Computed values

compound	space group	system	functional	remark	result
fluorinated monoclinic HfO2(-111), with 18.3 F per nm²	-	surface F atom (bonded to 2 Hf, and to Hf of the adsorbate; 0.7 Å below the adsorbate-free surface's top heavy atom) beside intact adsorbed HfCl4, coverage 0.76 per nm²	HSE06 ΔSCF on r2SCAN+rVV10 geometries	its lab check passed, but had no case like this; the surface is metastable, as it has a lower form; partly dissociated, with a bond stretched by over 18%; a bond of the surface opens	F 1s binding energy (referenced to the vacuum level of the adsorbate-free surface, calibrated to one measured line) 692.68 eV
α-cristobalite SiO2(101) with 4.9 single silanols per nm²	-	etch step (*O)2Si(OH)2 + H2O(g) + H2O(g) → (*O)Si(OH)3 + *OH + H2O(g) (H2O breaking the Si-O back bond, with a second H2O as the proton's relay; once the site has reacted with 1 H2O), 1.63 nm² cell	r2SCAN+rVV10	not checked against measurements	joint adsorption energy of both molecules prior to reaction, with negative values for bound states -1.44 eV; ΔE_rxn (separated reactants → separated products) -0.21 eV; reaction energy ΔE = E(separated products) − E(separated reactants), best site found -0.34 eV; reaction energy before product desorption, relative to the separated reactants -0.89 eV; E_des(product) 0.68 eV
hydrolysis of the Y–O bond in the Y2O3 cluster model Y(OH)F(H2O)-OY(OH)2(H2O) by H2O in aqueous solution	-	hydrolysis in pure H₂O, 3 explicit waters in addition to the reactants	ωB97M-V/C-PCM//B3LYP-D4	this method missed its lab check; the change with temperature is unreliable; the metal has fewer neighbors than in many solids, so may react far more easily than its film; the metal may hold too few waters; ωB97M-V's barriers on metals are below measured ones; forms with a further bridge, which can be much lower, were left out	base-10 logarithm of the per-bond Eyring rate (s⁻¹) in neat water at 80 °C 2.7; base-10 logarithm of the per-bond Eyring rate (s⁻¹) in neat water at 160 °C 4.3
In-Ga-Zn oxide (amorphous, 5:1:3 metal atomic ratio)	-	In atom (with a share of the trapped electrons; neighbours O at 2.03, 2.23, 2.25, 2.25 and 2.30 Å; nearest metal Zn at 2.79 Å; 2.03 Å from the defect) at an O vacancy (charge 0; the missing O was bonded to 3 In and 1 Zn; nearest metals Zn at 1.6 Å, In at 2.0 Å, In at 2.2 Å, In at 2.4 Å and In at 3.6 Å)	HSE06 ΔSCF on r2SCAN geometries	not checked against measurements; a learned potential made the glass; it may ionize in a larger cell	In 3d chemical shift in binding energy, referenced to the average of all In sites in the defect-free film -0.79 eV
4H-polytype SiC, (0001) surface with bilayer steps, remaining dangling bonds terminated by H	-	reaction SiCl3CH3(g) → SiCl2CH3* + Cl* (dissociative adsorption; SiCl2CH3 goes to the C atom and Cl to the Si atom) at an atom of a step's edge and a top atom bonded to it (bare C and bare Si), surface supercell of 2.62 nm²	HSE06-D3(BJ)//r2SCAN+rVV10	r2SCAN+rVV10 missed its lab check on barriers	activation barrier relative to the adsorbed state 0.30 eV; ΔE‡ measured from the infinitely separated reactants -0.61 eV; barrier for the reverse reaction 1.71 eV; maximum uphill energy along the reaction pathway, from any state to any later one 0.30 eV
ligand-dissociation step Mo(cyclo[CCHCHCHCHCH])* ⟶ Mo* + cyclo[CCHCHCHCHCH]* at the Mo(111) surface	-	-	harmonic transition-state theory on rev-vdW-DF2	this method missed its lab check on barriers; no saddle was found on the path	log10(kf/s⁻¹) at 200 °C 3.1; log10(kf/s⁻¹) at 300 °C 5.1; log10(kf/s⁻¹) at 400 °C 6.6; log10 of the reverse reaction rate per site in s⁻¹ at unit coverages and 300 °C 10.0
CuBe	Pm-3m	-	PBEsol + Boltzmann transport with electron-phonon scattering	the same calculation in r2SCAN missed its lab check	ρph(295 K) 3.99 μΩ cm; λ_mfp at 295 K, from ρλ/ρe-ph 15.8 nm
Al2O3 on cation-terminated In0.5Ga0.5As(001)	-	Ga atom (bonded to 4 As at 2.47 to 2.48 Å; 9.3 Å into the In0.5Ga0.5As from the interface) in a stack	HSE06	one small model of the interface; the alloy is an ordered stand-in	IAO atomic charge of gallium in the electronic ground state 0.10 e